- ordered Ta$_{0.75}$Nb$_{0.25}$Ru [No. 44]: PBEsol formation energy -0.3 eV/atom
- Zn$_{2}$SnO$_{4}$ (zinc orthostannate) [No. 121]: r2SCAN formation energy -1.5 eV/atom